First-principles data

crystal & space group & functional & remark & magnetic moment [μB per atom] \\
\hline
ThPtGe2Si & I4mm & r²SCAN+rVV10 & - & 0.00 \\
TiPbO$_{4}$ & P$\bar{4}$2$_{1}$m & DFT (r2SCAN) & - & 0.00 \\
HgMgNa$_{4}$F$_{8}$ & P2/m & r²SCAN+rVV10 & - & 0.00 \\
Cu$_{3}$PS$_{4}$ & P$\bar{4}$3m & r²SCAN+rVV10 & - & 0.00 \\
BiTh$_{2}$Sb$_{3}$ & P$\bar{4}$m2 & r²SCAN+rVV10 & - & 0.00 \\
NiMoB & Cmcm & DFT (r2SCAN) & - & 0.00 \\
CuI & Pnma & HSE06+D3 & - & 0.00 \\
In(OH)3 & R3c & DFT (r2SCAN) & - & 0.00 \\
AlGaO$_{3}$ & Pna2$_{1}$ & DFT-PBEsol & - & 0.00 \\
PaAgTe$_{3}$ & Cmcm & r²SCANh & - & 0.00 \\
ZnPd$_{2}$Mg & Fm$\bar{3}$m & DFT (r2SCAN) & - & 0.00 \\
LaTbAl4 & F-43m & DFT (r2SCAN) & 4f moments left out & 0.00 \\
LuOI & P4/nmm & rev-vdW-DF2 & - & 0.00 \\
pyrochlore Lu$_{2}$Ge$_{2}$O$_{7}$ & Fd$\bar{3}$m & DFT (r2SCAN) & - & 0.00 \\
PbScF7 & Imma & DFT (r2SCAN) & - & 0.00 \\
Cu$_{4}$Zr$_{3}$Si$_{4}$ & Immm & DFT-PBEsol & - & 0.00 \\
GaGdGe & P$\bar{6}$m2 & DFT (r2SCAN) & - & 0.00 \\
TlVO$_{3}$·H$_{2}$O & P2$_{1}$ & DFT (r2SCAN) & - & 0.00 \\
LuHSe & P$\bar{6}$m2 & r²SCAN+rVV10 & - & 0.00 \\
Pb$_{2}$Y$_{2}$Cs & I4/mmm & DFT-PBE & - & 0.00 \\
tetragonal Na$_{3}$SbS$_{4}$ & P$\bar{4}$2$_{1}$c & DFT (r2SCAN) & - & 0.00 \\
NdNi2As2 & Pnma, No. 62 & DFT-PBEsol & 4f moments left out & 0.00 \\
BaSrP2O7 & P21, No. 4 & r²SCAN+rVV10 & - & 0.00 \\
Sn$_{2}$TeO$_{7}$ & C222$_{1}$ & DFT (r2SCAN) & - & 0.00 \\
Ca$_{3}$GeO$_{4}$Cl$_{2}$ & Pnma & DFT (r2SCAN) & - & 0.00 \\
PbCo$_{2}$P$_{2}$ & I4/mmm & DFT (r2SCAN) & the magnetic order is undecided & 0.00 \\
Ti$_{7}$N$_{8}$ & Fm$\bar{3}$m & DFT (r2SCAN) & - & 0.00 \\
CoTa$_{2}$ & I4/mcm & DFT (r2SCAN) & - & 0.00 \\
InMg$_{3}$P$_{3}$ & P2$_{1}$/c & DFT (r2SCAN) & - & 0.00 \\
Rh3Ga4Ge3 & R-3m & DFT-PBEsol & - & 0.00 \\
Sn$_{2}$Nb$_{4}$ZrSi & I4/mcm & DFT-PBEsol & - & 0.00 \\
Na2Al2Si3O10 & P-1 & DFT (r2SCAN) & - & 0.00 \\